Relaxed structures from a DFT study of atomic O adsorbed on Ru(0001) precovered with 1.9 chd per nm²

They can include metastable forms and reference structures, such as a clean host or a free molecule. Learned potentials proposed many of the starting structures, and made any amorphous part.

A slab (C18H24ORu100), relaxed in rev-vdW-DF2 with the first 50 atoms held:
143
Lattice="13.5531 0 0 -6.7765 11.7373 0 0 0 22.5" pbc="T T F"
Ru 0 1.565 6
Ru 2.711 1.565 6
Ru 5.421 1.565 6
Ru 8.132 1.565 6
Ru 10.842 1.565 6
Ru -1.355 3.912 6
Ru 1.355 3.912 6
Ru 4.066 3.912 6
Ru 6.777 3.912 6
Ru 9.487 3.912 6
Ru -2.711 6.26 6
Ru 0 6.26 6
Ru 2.711 6.26 6
Ru 5.421 6.26 6
Ru 8.132 6.26 6
Ru -4.066 8.607 6
Ru -1.355 8.607 6
Ru 1.355 8.607 6
Ru 4.066 8.607 6
Ru 6.776 8.607 6
Ru -5.421 10.955 6
Ru -2.711 10.955 6
Ru 0 10.955 6
Ru 2.711 10.955 6
Ru 5.421 10.955 6
Ru 1.355 0.782 8.138
Ru 4.066 0.782 8.138
Ru 6.777 0.782 8.138
Ru 9.487 0.782 8.138
Ru 12.198 0.782 8.138
Ru 0 3.13 8.138
Ru 2.711 3.13 8.138
Ru 5.421 3.13 8.138
Ru 8.132 3.13 8.138
Ru 10.843 3.13 8.138
Ru -1.355 5.477 8.138
Ru 1.355 5.477 8.138
Ru 4.066 5.477 8.138
Ru 6.777 5.477 8.138
Ru 9.487 5.477 8.138
Ru -2.711 7.825 8.138
Ru 0 7.825 8.138
Ru 2.711 7.825 8.138
Ru 5.421 7.825 8.138
Ru 8.132 7.825 8.138
Ru -4.066 10.172 8.138
Ru -1.355 10.172 8.138
Ru 1.355 10.172 8.138
Ru 4.066 10.172 8.138
Ru 6.777 10.172 8.138
Ru 5.421 1.574 10.245
Ru 10.849 1.562 10.248
Ru 0.004 6.259 10.249
Ru -0.012 1.559 10.28
Ru 2.712 1.563 10.274
Ru 8.14 1.571 10.288
Ru -1.366 3.924 10.281
Ru 1.358 3.927 10.297
Ru 4.07 3.913 10.278
Ru 6.783 3.91 10.283
Ru 9.487 3.918 10.262
Ru -2.709 6.252 10.285
Ru 2.706 6.25 10.295
Ru 5.422 6.271 10.288
Ru 8.133 6.263 10.255
Ru -4.084 8.614 10.259
Ru -1.346 8.619 10.283
Ru 1.348 8.605 10.27
Ru 4.076 8.597 10.258
Ru 6.779 8.601 10.25
Ru 2.723 10.948 10.292
Ru 5.404 10.947 10.285
Ru -5.412 10.96 10.274
Ru -2.718 10.952 10.264
Ru -0.003 10.966 10.264
Ru 1.319 0.814 12.32
Ru 6.792 0.775 12.314
Ru 9.471 0.766 12.327
Ru 12.207 0.804 12.327
Ru 0.004 3.07 12.329
Ru 5.392 3.135 12.324
Ru 2.694 3.154 12.342
Ru 4.067 5.43 12.334
Ru 6.782 5.47 12.331
Ru 2.713 7.849 12.337
Ru 8.148 7.817 12.318
Ru -2.757 7.864 12.317
Ru 1.331 10.189 12.301
Ru 6.785 10.18 12.325
Ru 4.054 0.776 12.372
Ru 8.098 3.122 12.399
Ru 10.85 3.158 12.379
Ru 1.455 5.429 12.416
Ru -1.365 5.479 12.371
Ru 9.546 5.501 12.389
Ru 0.024 7.884 12.367
Ru -4.091 10.209 12.389
Ru -1.318 10.151 12.39
Ru 4.019 10.184 12.444
Ru 5.454 7.8 12.48
O 0.041 6.282 13.563
H 6.94 10.356 14.22
C 3.645 8.839 14.336
H 7.002 5.259 14.369
H -2.561 8.139 14.363
C 3.935 0.14 14.451
C 9.218 2.738 14.483
C 10.373 3.61 14.456
C 10.057 5.069 14.478
C 4.708 7.853 14.523
H 2.601 8.471 14.471
C -3.935 10.864 14.479
C -1.506 11.323 14.474
C 7.877 3.239 14.577
C 6.064 8.292 14.595
C -1.259 9.913 14.568
C 3.896 10.238 14.612
H 6.112 0.267 14.678
H 9.385 1.671 14.697
H -2.604 5.655 14.755
H -4.883 11.353 14.761
H 7.126 2.499 14.878
H 4.424 6.856 14.874
H -0.235 9.642 14.85
H 3.017 10.825 14.904
H 3.789 1.092 14.982
H 11.266 3.254 14.99
H 6.788 7.562 14.966
C 6.36 9.731 14.981
C 7.622 4.643 15.097
C -2.333 8.98 15.092
C 8.903 5.406 15.425
H 8.716 6.493 15.438
H -4.464 8.97 15.434
C -3.637 9.697 15.426
C 5.139 10.54 15.415
H 5.374 11.617 15.373
H 7.107 9.726 15.794
H 6.957 4.593 15.979
H -1.95 8.428 15.97
H 9.216 5.124 16.453
H -3.554 10.106 16.455
H 4.926 10.301 16.478
